First-principles data

formula; symmetry; case; theory; remark; result; lab value
ZrNiSn; P63mc; -; r2SCAN meta-GGA; with most of the surface rearranged; "elongation of the equilibrium shape 1; flatness of the equilibrium shape 1.118; share of the equilibrium shape on its main form of face 42 %; mean surface energy of the equilibrium shape 1.83 J/m²; formation energy of a 5 nm particle -0.379 eV per atom; sphericity of the equilibrium shape 0.96"; -
wurtzite MgTe; P63mc; -; r²SCAN+rVV10; -; formation energy -1.0 eV per atom; formation enthalpy -208 kJ/mol (wurtzite (B4), 298 K)
HfZr3; P6_3/mmc; (10-13) slab; r2SCAN meta-GGA; -; surface energy 1.9 J/m²; -
Sc4HfN5; I4/m; -; r2SCAN meta-GGA; -; formation energy -2.2 eV per atom; -